r2SCAN with HSE06's shift run on glassy Hf0.66Ta0.34O2.17 (remark: a learned potential made the glass) finished: calculated Tauc gap energy ET = 4.853 eV, refractive index at 633 nm = 2.111
r2SCAN with HSE06's shift run on glassy Zr0.66Mg0.24Hf0.1O1.76 (remark: a learned potential made the glass) finished: calculated Tauc gap energy ET = 5.269 eV, refractive index at 633 nm = 2.095
r2SCAN with HSE06's shift run on glassy Ge0.19Sb0.18Te0.51Se0.12 (remark: a learned potential made the glass; this method failed a lab check: Tauc gap, between like materials) finished: calculated Tauc gap energy ET = 0.693 eV
r2SCAN with HSE06's shift run on glassy Ge0.38As0.23Te0.39 (remark: a learned potential made the glass; this method failed a lab check: Tauc gap, between like materials) finished: calculated Tauc gap energy ET = 0.457 eV